Calculated properties

SnPtNi6 (P4/mmm) | AM05 | total magnetic moment per atom: 0.23 μ_B/atom